compound & space group & case & method & result \\
\hline
monoclinic Hf$_3$Nb$_3$CrN$_7$ & Cm & under biaxial strain of +1.5% in the (010) plane, other dimensions fixed & DFT-LDA & nearest-neighbor distance averaged over all atoms 2.126 Å; shortest Cr–neighbor distance in the first coordination shell 1.984 Å; longest Cr–X distance (X = first-shell neighbor) 2.301 Å \\
monoclinic Zn$_2$As$_3$I & C2/c & under uniaxial strain of -0.75% in the [010] direction & PBE+D3 & cell volume per atom 23.7 Å³ per atom \\